Calculated properties

Compound  Space group  Method  V/N [A^3/atom]
trigonal Co2 P2 Ti1  P$\bar{3}$m1, trigonal  DFT (PBEsol)  12.6
HfZr2Pt2NiAl3  Amm2  SevenNet-l3i5 (machine-learned potential)  17.3
Y3BiTe2  C2/m  r²SCAN+SOC  30.0
AgAuLiPO4  I-4  vdW-DF3-opt1  12.2